When MgHfN2 (P3m1) is calculated with r2SCAN+D3(BJ)-ATM, the ΔHf is -1.61 eV per atom. When Ti3Pt (Pm-3m) is calculated with GGA-PBEsol, the ΔHf is -0.49 eV per atom. When Sc4SnTe3 (Pm-3m) is calculated with r²SCAN, the ΔHf is -1.18 eV per atom. When SrPb2As2 (P-3m1) is calculated with GGA-PBEsol, the ΔHf is -0.38 eV per atom. We ran vdW-DF3-opt1 on Hf3Se2Te4 (P-3m1) and found that its ΔHf is -0.99 eV per atom. We ran r²SCAN on Ba2SrIn3Sn3H3 (R3) and found that its ΔHf is -0.56 eV per atom. We ran PET-OMat-S (machine-learned potential) on Ba2SrCoSe6 (Fm-3m) and found that its ΔHf is -1.02 eV per atom. When Lu2Co3NiSi4 (Ibam) (ordering with Ibam symmetry, 50% of pairs unlike) is calculated with HSE (remark: doubtful: it includes the strain energy of another functional's geometry), the ΔHf is -0.69 eV per atom.